DFT results

According to r2SCAN meta-GGA, Zn2SnO4 (P4122) with 3.12% of the O sites occupied by H (1.5×10²¹ cm⁻³) (periodic array of neutral dopants, site beside 3 Zn and 1 Sn, at the undoped r2SCAN lattice, site symmetry 1) (remark: not checked against measurements) has a stress-free strain along c of 0.562 %, a basal-plane strain upon cell relaxation of 0.102 %, a lattice strain Δa/a0 normalised by the number of dopant atoms per unit volume of 1.65 Å^3 and a calculated energy gap change attributable purely to doping-induced lattice strain of -0.041 eV. According to HSE06 hybrid DFT, N-site S adjacent to Al-site Li in AlN (charge +1, spin 1, about Cs symmetry, nucleus: Al with 4 N at 1.88 to 1.90 Å, 4.62 Å from the atom with the most spin, mean of 2 alike) (remark: the isotropic part lacks core polarization) has an aluminum-27 A-tensor principal value closest to zero of 0.90 MHz, a ²⁷Al principal hyperfine constant Aii (middle in magnitude) of 0.95 MHz and a largest-magnitude principal value of the ²⁷Al hyperfine tensor of 2.36 MHz. At the HSE06 hybrid DFT level, defect complex V_O + 2 H near the heterointerface of an amorphous La2O3 film on amorphous SiO2 (distance from interface 1 into the amorphous La2O3: 1.8 Å) (remark: one site in one model; shallow levels aren't counted; the passivant doesn't stay bonded at the defect; the defect moves or rebonds away from this site; includes a wider rearrangement of the stack; a stable charge may be missing; its depth differs with its charge) shows an equilibrium trap charge state with EF at Ev of a-La2O3 of 4 e and a stable charge state at the CBM of amorphous La2O3 of 0.00 e. At the BEEF-vdW on rev-vdW-DF2 geometries level, an ordered monolayer of the thiol C18H38S (R-SH → RS* + H*, R = octadecyl, H* on a surface anion) on bare tetragonal SrTiO3(001), TiO2-ended (molecular coverage 4.95 nm⁻², 3 per periodic cell) (remark: not checked against measurements; protons moved, so the layer isn't quite the equation's product) shows a grafting energy per molecule from the vapour onto the ungrafted surface (favourable when negative) of -1.92 eV. At the rev-vdW-DF2//r2SCAN+rVV10 level, the reaction Hf(OH)2* + 2 F* → Hf vacancy + HfF2(OH)2(g) at a top Hf atom (originally bonded to 6 F; already out on the surface, 6.3 Å from its lattice site) on fluorinated (-111) surface of monoclinic HfO2 with 18.3 F atoms per nm² (1.31 nm² cell of a rebuilt version of the surface) (remark: not checked against measurements; the surface has many rebuilt forms, and lower ones may exist; the surface is metastable, as it has a lower form) shows an energy change on desorption of the etch product of 2.35 eV. According to r2SCAN+rVV10 with spin–orbit coupling, an adatom of Zr on free-standing monolayer h-BN (remark: the conduction band edge is a weakly bound state; such values missed their lab check) has a trap depth Ec − Et (+2/+1) of 6.84 eV and a trap depth Ec − Et (+1/0) of 3.28 eV. At the r2SCAN+rVV10 level, antipolar orthorhombic (Pbca) HfO2 with Y on 6.25% of the cation sites and compensating vacancies on 1.56% of the O sites (clamped to the polar phase's (111) plane at +1% biaxial strain, in its own lowest orientation, one quasi-random Hf30Y2O63 cell) (remark: not checked against measurements) shows an energy relative to the polar o-phase (Pca2_1) film of -12.7 meV per formula unit. At the HSE06 ΔSCF on r2SCAN+rVV10 geometries level, an N atom (in a molecule with no bond to the surface; bonded to 2 H and C; accepting an H bond from O, donating 2 H bonds to O) of intact adsorbed (3-aminopropyl)triethoxysilane on α-cristobalite SiO2(101) with OSiMe3 and OH coverages of 2.4 and 2.4 nm⁻² (coverage 0.61 × 10¹⁴ cm⁻²) (remark: its lab check passed, but had no case like this; one of several forms of this termination) shows an EB(N 1s) (adsorbate-free surface E_vac = 0, calibrated to one experimental line) of 403.95 eV. At the DD-r2SCAN level, Al-site As in α-Al2O3 [R-3c, no. 167] (overall spin moment 0 μB when the defect charge is -2, 1 μB when it is -3) (remark: one charge is never the lowest (negative U); the carrier changes its orbital on the way; from an extrapolated curve; such barriers missed their lab check, and real ones can be far lower) shows a classical thermal barrier for electron capture from the 1D configuration-coordinate model, starting charge state -2 of 0.07 eV. According to r2SCAN+rVV10, the reaction GaCl3(g) + H* → GaCl2* + HCl(g) (exchange with a surface group; the molecule's Cl atom bonds to the surface group's H atom, and the rest of the molecule stays on the surface) at a surface N atom on H-covered InN(000-1) (H on three top atoms in four, 1.30 nm² cell) (remark: not checked against measurements; the saddle may be that of another motion) has an activation barrier from the adsorbed state of 2.99 eV, a transition-state energy relative to the separated reactants of -0.54 eV, a reverse barrier relative to an intermediate state of 0.31 eV and a max(Ej − Ei) over all states i and later states j of the reaction path, including the desorbed state of 3.26 eV. At the PBEsol on HSE06 geometries level, Sn-site Ru in rutile SnO2 [P4_2/mnm, no. 136] (charge 0, spin 1, about D2h symmetry, nucleus: Ru with 6 O at 1.98 to 2.01 Å, part of the defect and with the most spin) (remark: transition-metal guests' couplings missed their lab check; the orbital term is left out, and may be large) shows an A_iso(¹⁰¹Ru) of 56.0 MHz and a ¹⁰¹Ru anisotropic hyperfine constant b (A∥ = a + 2b) of -16.4 MHz. At the PBEsol on rescaled r2SCAN geometries level, a free-standing 0.43 nm thick (100) film of W2N [I41/amd] (2 atomic layers) shows an electronic density of states at the Fermi energy, N(EF) of 0.848 states/(eV atom). According to detailed balance with unit sticking on r2SCAN+rVV10//rev-vdW-DF2, Ir(MeCp)(cod) adsorbed on Ir(100) (cod: 1,5-cyclooctadiene) (remark: the same calculation in rev-vdW-DF2 missed its lab check on binding energies) has a log10 of the thermal desorption rate constant k_des in s⁻¹ at 200 °C of -4.2, a log10 of the thermal desorption rate constant k_des in s⁻¹ at 300 °C of -0.4 and a log10 of the thermal desorption rate constant k_des in s⁻¹ at 400 °C of 2.3. According to DD-r2SCAN, Sb on In's site in zinc-blende InP [F-43m] (net spin 0 μB at charge +2 and 1 μB at charge +1) (remark: such barriers missed their lab check, and real ones can be far lower) has an Eb (Marcus), electron capture, q = +2 of 0.12 eV, a classical activation energy for hole capture at charge +1, from the CC diagram of 0.33 eV and a Marcus barrier height for hole trapping at the defect with charge +1 of 0.27 eV. At the rev-vdW-DF2 level, a single Pt adatom on θ-TaN(0001), with a full layer of NH in the places of the next N (remark: the same calculation in r2SCAN+rVV10 missed its lab check on barriers; an idealized termination) shows an Ed (hopping, easiest direction) of 0.219 eV. At the r2SCAN meta-GGA level, the F_Ni–O_Ni defect pair, with both F and O off-center, in AlNi [Pm-3m, no. 221] (CsCl structure type, 108-site cell, pair separation 4.70 Å (site separation 2.86 Å), no common host neighbour, F with 2 Al neighbours, O with 4 Al and 1 Ni neighbours) shows a closest O-Al contact of 1.97 angstrom and a displacement of O from the ideal lattice site of 1.20 angstrom. According to ωB97M-V//ωB97X-D3(BJ), the reactant complex of the gas-phase oxidative addition TaHCp2 + SiH4 → TaH2(SiH3)Cp2 (triplet) (remark: not checked against measurements; strong spin-orbit coupling is left out) has a relative enthalpy at 298 K (vs. separated reactants) of -10.0 kJ mol⁻¹. According to PBEsol on r2SCAN geometries, Ti migration by the interstitial mechanism in HfB2 [P6/mmm] (remark: not checked against measurements) has an in-plane migration barrier, (001) plane of 0.62 eV, a migration barrier in all three dimensions of 0.63 eV, a true interstitial energy above the ground-state configuration on a host lattice site of 0.08 eV and a direct interstitial hopping barrier (no intermediate substitutional configuration) of 0.55 eV. At the r2SCAN on HSE06 geometries level, interstitial H adjacent to Hf-site W in monoclinic HfO2 (charge 0, spin 1/2, about C1 symmetry, nucleus: Hf with 7 O at 2.04 to 2.26 Å, 3.34 Å from the atom with the most spin) (remark: hardly checked against measurements for such a metal; the isotropic part lacks core polarization) shows a Hf-177 isotropic HFCC of 8.96 MHz and a ¹⁷⁷Hf anisotropic hyperfine parameter b (A∥ = a + 2b) of -0.26 MHz. At the RPBE ΔSCF on r2SCAN+rVV10 geometries level, a C atom (in C4H10AlO; bonded to H, O and 2 C) of the adsorbed product of the step AlMe2(OiPr) → AlMe(OiPr)* + Me* on bare Al(111) surface (coverage 0.91 × 10¹⁴ cm⁻²) (remark: its lab check passed, but had no case like this; the product may have lower forms) shows a C 1s core-level binding energy relative to EF (calibrated against one experimental peak) of 286.80 eV. According to LAK on r2SCAN geometries, an O atom (bonded to 1 In and 2 Ga at 1.81 to 2.08 Å) in a-InGaO (In:Ga = 1:2) (quenched structure 8, no defects) (remark: such values missed their lab check; a learned potential made the glass) has a ¹⁷O QCC (C_Q) of 4.30 MHz. According to RPBE, F diffusion along the Σ3(111)[1-10] symmetric tilt GB in fcc Rh (remark: the same calculation in r2SCAN missed its lab check) has an energy of substitutional F relative to the lowest-energy F configuration there of 0.00 eV, an energy of the F_Rh–V_Rh pair relative to the most stable F state there of 0.52 eV and a relative stability of the F interstitial (energy above the lowest-energy F state there) of 1.57 eV. At the HSE06 hybrid DFT level, substitutional Si on an Al site near the amorphous Al2O3/amorphous SiO2 interface (d = 0.1 Å from interface 2 into a-Al2O3, local coordination 4 × O) (remark: one site in one model; includes a wider rearrangement of the stack; not converged with the cell's size; this method missed its lab check; includes rebonding) shows an offset ΔQ of the potential energy minima in the configuration coordinate diagram, +1/-1 of 17.1 amu^½ Å. According to PBEsol on HSE06 geometries, interstitial H adjacent to Si-site vanadium in 4H-SiC (4H polytype, charge -2, spin 1, on the quasi-cubic site of Si, about Cs symmetry, nucleus: H with 1 V at 1.70 Å and 3 Si at 1.86 to 1.87 Å, part of the defect, 1.7 Å from the atom with the most spin) has a ¹H Fermi contact coupling of -15.9 MHz, a ¹H anisotropic hyperfine constant b (A∥ = a + 2b) of 12.3 MHz and a net unpaired spin inside the atomic Voronoi polyhedron of 0.063 electrons. At the rev-vdW-DF2 level, Zn substituting for one Ti atom 2.8 Å beneath the Si/Ti-terminated (131) surface of C54 TiSi2 (a < b < c setting) shows a height of the zinc atom over the uppermost atoms of the pristine surface of -2.90 angstrom, a shift of Zn from its lattice site of 0.08 angstrom, a nearest-neighbor Zn–Si distance of 2.58 angstrom, a nearest-neighbor Zn–Ti distance of 3.14 angstrom, an atoms-in-molecules (AIM) charge of zinc of 0.17 e and a maximum host-atom displacement Δr_max of 0.45 angstrom. According to ωB97M-V//ωB97X-D3(BJ), the gas-phase dissociation As(iPr)3 → As(iPr)2 + iPr (remark: not checked against measurements) has an energy required to break the bond at T = 0 K of 2.43 eV. According to r2SCAN + harmonic transition-state theory, an added helium atom in amorphous Ti35Al15N50 (without quantum tunnelling, averaged across cells) (remark: not checked against measurements; the glass itself settled at a site, which makes this unsure; leaves out a cell with no converged saddle; for H in metallic glasses such barriers are mostly above the measured ones; a learned potential made the glass; may be off by several orders of magnitude) has a log10 diff. coeff. (m²/s) at 25 °C of -40.5, a log10 diff. coeff. (m²/s) at 100 °C of -33.6 and a log10 diff. coeff. (m²/s) at 400 °C of -21.6. According to r2SCAN+rVV10, a shorted metal/ferroelectric/metal capacitor with a tetragonal BaTiO3 (001) film (space group P4mm) between a SrO-ended SrRuO3(001) bottom contact and an Al(001) top contact (17 cation planes thick, ending in TiO2, cubic perovskite SrRuO3 and fcc Al strained to fit the film, abrupt single-domain model, polarized away from the top interface, reached by spontaneous reversal from the opposite polarity, planes counted from the interface that the polarization points away from) (remark: not checked against measurements; an electrode reconstructed) has a polar cation–anion off-centring along the film normal in cation layer 1 of 0.26 angstrom, a polar cation–anion off-centring along the film normal in cation layer 2 of 0.19 angstrom, a polar cation–anion off-centring along the film normal in cation layer 3 of 0.19 angstrom, a polar cation–anion off-centring along the film normal in cation layer 4 of 0.17 angstrom, a polar cation–anion off-centring along the film normal in cation layer 5 of 0.17 angstrom and a polar cation–anion off-centring along the film normal in cation layer 6 of 0.15 angstrom. At the r2SCAN on HSE06 geometries level, Zr-site Ta adjacent to O-site C in monoclinic ZrO2 [P2_1/c, no. 14] (charge 0, spin 1/2, on the O site with 4 Zr at a mean 2.21 Å, about C1 symmetry, nucleus: Zr with 6 O at 2.04 to 2.31 Å and 1 C at 2.25 Å, 2.25 Å from the atom with the most spin) (remark: hardly checked against measurements for such a metal; this charge is never the stable one; the isotropic part lacks core polarization; in a test radical the isotropic part was over 25% off the all-electron value) shows a b(⁹¹Zr) (axial hf coupling, A∥ = a + 2b) of -6.13 MHz. According to PBEsol on HSE06 geometries, interstitial H (charge -1; 0.2 Å into the amorphous SiO2 from the interface at the C face (000-1) of 4H-SiC; nearest its centre are H at 0.0 Å, C at 1.1 Å and O at 2.2 Å) in a stack of nitrided SiO2 on the polar faces of 4H-SiC (remark: atoms' shifts narrowly missed their lab check; one small model of the interface; atoms move off their sites) has an initial-state C 1s binding energy shift due to the defect, for a single atom 1.1 Å from the defect centre of -2.53 eV, an initial-state O 1s binding energy shift due to the defect, for a single atom 2.2 Å from the defect centre of -1.68 eV, a defect-induced Si 2p XPS binding energy shift in the initial-state approximation, averaged over 2 atoms located 2.3 Å from the center of the defect of -0.57 eV, an initial-state O 1s binding energy shift due to the defect, for a single atom 2.3 Å from the defect centre of -0.31 eV, a defect-induced initial-state Si 2p binding-energy shift for one atom 2.5 Å from the defect center (lower-valued of 2 site types at that distance) of -0.62 eV and a defect-induced Si 2p BE shift without final-state effects (one atom 2.5 Å from the defect center, higher signed value of the 2 site types there) of -0.06 eV. At the RPBE on r2SCAN geometries level, Zr-site Co in ZrC [Fm-3m, no. 225] (rich limits from the elemental reference phases or the onset of spontaneous vacancy formation, neglecting secondary compound phases) (remark: not checked against measurements) shows a solution energy of Co under Zr-rich conditions, relative to bulk Co of 4.46 eV and a solution energy of Co under C-rich conditions, relative to bulk Co of 3.59 eV. According to TASK on r2SCAN geometries, InAlP2 (P-4m2) with Si on 6.25% of the P sites (1.4×10²¹ cm⁻³) (ordered alloy, periodic array of neutral dopants, at the undoped r2SCAN lattice, no spin-orbit coupling) (remark: the same calculation in HSE06 missed its lab check; the band edge that is followed isn't the host's outermost in this method) has a calculated bandgap shift upon doping, measured between the host-like band edges of -0.270 eV.